First-principles data

compound; symmetry; case; method; remark; result
SiH2F* dissociation to SiHF* + H* at the (0001) surface of ruthenium; -; -; optB88-vdW//rev-vdW-DF2; the same calculation in rev-vdW-DF2 missed its lab check; activation barrier from the adsorbed reactant 0.01 eV
wurtzite ZnO; P63mc; vacancy of O next to a vacancy of O, net spin 1 μB at charge +1 and 0 μB at charge 0; r2SCAN + one-dimensional multiphonon theory with HSE06 coupling; "one charge is never the lowest (negative U); the pair isn't bound at some charges; other routes probably dominate; depends on where the coupling is taken; such values missed their lab check badly, and real capture can be far faster"; direct multiphonon capture cross-section at 300 K (hole capture at charge 0) 9.3e-17 cm²
CH on Te's site in free-standing monolayer GaTe; -; -; HSE06 hybrid DFT; "the defect holds the carrier little better than the perfect sheet does; such values missed their lab check"; "transition level above valence band (+1/0) -0.17 eV; transition level below conduction band (+1/0) 2.34 eV; transition level relative to the vacuum level (+1/0) -5.89 eV"
sinoite (disilicon dinitride oxide); -; V_O–C_N center, charge 0, spin 1/2, about C1 symmetry, nucleus: O with 2 Si at 1.63 Å, 2.89 Å from the atom with the most spin; HSE06 hybrid DFT; -; "isotropic ¹⁷O hyperfine coupling a -5.94 MHz; axial ¹⁷O hyperfine coupling b (A∥ = a + 2b) -2.56 MHz; quadrupole coupling eQVzz/h of ¹⁷O -5.50 MHz; field-gradient asymmetry η 0.12; net spin on the atom (in its Voronoi cell) 0.015 electrons; net s spin on the atom (in its PAW sphere) 0.001 electrons"
Ge(C2O4)(OH)4²⁻ (aq); -; "octahedral, singlet, ligand bound by 2 carboxyl O; ligand, in any protonation state: oxalate"; ωB97M-V/SMD//B3LYP-D4 with 12 explicit outer waters; -; total intrinsic atomic orbital charge on the outer waters -0.46 e
non-crystalline InGaZnO4 formed by cooling at 3 kelvin per picosecond; -; "O atom (bonded to 1 In, 1 Ga and 1 Zn; 3.81 Å from the defect) at an O vacancy holding two H (charge +2; as one H on metal and a hydroxyl; the missing O was bonded to 2 In, 1 Ga and 1 Zn; nearest metals Ga at 1.9 Å, Zn at 2.1 Å, In at 2.3 Å, In at 2.5 Å and Zn at 3.3 Å)"; HSE06 on r2SCAN geometries; "such values missed their lab check; a learned potential made the glass"; quadrupole coupling C_Q of ¹⁷O -3.44 MHz
hydrogen-passivated silicon (001) surface with 2×1 periodicity; -; "reaction Si3H8(g) + H* → SiH3* + Si2H6(g) (exchange with a surface group; the molecule's Si atom gives one of its own H atoms to the leaving group, and takes the surface's) at a surface Si atom, 2.36 nm² cell"; r2SCAN+rVV10; -; lower bound on the transition state's imaginary frequency 77 cm-1
NbSi2; P6222; slip by 1/3[11-20] on (0001), between atomic planes 2.19 Å apart; PBEsol on r2SCAN geometries; not checked against measurements; unstable stacking fault energy (relaxed only along the normal) 2101 mJ/m²